formula & system & functional & ⁶⁹Ga quadrupole coupling constant [MHz] & spin density integrated over the atom's Voronoi cell [electrons] \\
\hline
GaN (gallium(III) nitride) & substitutional manganese impurity at the gallium site, charge -1, spin 5/2, about C3v symmetry, nucleus: Ga with 4 N at 1.90 to 1.96 Å, 3.19 Å from the atom with the most spin, mean of 6 alike & DD-PBE0 on HSE06 geometries & -12.8 & 0.011 \\